When Ti₇SnO₁₆ (P1) is calculated with r2SCANh, the calculated least direct gap is 3.78 eV, the calculated band gap with spin-orbit coupling is 3.77 eV, the density is 4.52 g/cm³ and the energy above competing phases is 24 meV/atom. We ran r2SCAN+rVV10 on a (011)-oriented surface of MgTeO₄ (P2₁/c) and found that its semilocal ionisation energy is 8.27 eV and its semilocal electron affinity is 5.82 eV. We ran a learned potential, harmonic, on a structure that the potential relaxed and DFT didn't on ScV6Ge6 (P6/mmm) and found that its lowest optical phonon at Γ (negative if imaginary) by a learned potential is 118 cm⁻¹, its highest phonon at Γ without the LO shift by a learned potential is 340 cm⁻¹, its lowest phonon among the waves that double the cell (negative if imaginary) by a learned potential is 62 cm⁻¹, its most imaginary phonon (negative, or 0 if there is none) by a learned potential is 0 cm⁻¹, its top of the phonon spectrum by a learned potential is 341 cm⁻¹ and its mean phonon frequency by a learned potential is 216 cm⁻¹. When YCr₂Si₂C (P4/mmm) is calculated with r2SCAN, the energy of formation is -0.45 eV/atom. We ran r2SCAN on Rh2In (Pnma) and found that its energy of formation is -0.25 eV/atom. We ran HSE06 on MgB2O4 (P21/c) and found that its calculated band gap is 8.10 eV. We ran r2SCANh on Bi₈ScIn₇O₂₄ (P1) and found that its calculated band gap with spin-orbit coupling is 3.74 eV, its density is 8.63 g/cm³ and its energy above competing phases is 35 meV/atom. We ran HSEsol on YIn₁₅Te₈Se₁₆ (Cm) and found that its calculated band gap is 2.23 eV. When full-Heusler MgPd₂Sb (compare: mixture) is calculated with LDA against the same mixture relaxed again, the energy in LDA above the mixture of its competing phases is 13 meV per atom. We ran r2SCAN+rVV10 on LuCo₃NiB (P6/mmm) and found that its bulk modulus is 184 GPa. We ran r2SCAN on Mg₂CdS₃ (Cmc2₁) and found that its electronic permittivity by r2SCAN is 4.23. We ran PBEsol on ZrNi₂Si₂ (I4/mmm) and found that its net moment is 0.00 μB/atom.